Calculated properties

compound  system  functional  remark  ¹⁷O quadrupolar coupling constant C_Q [MHz]
amorphous InGaZnO4 of low density (4.75 g/cm³)  O atom (bonded to 1 In, 1 Ga and 1 Zn at 1.84 to 2.18 Å), defect-free, quenched sample 5  r2SCAN with semicore states  such values missed their lab check; a learned potential made the glass  4.53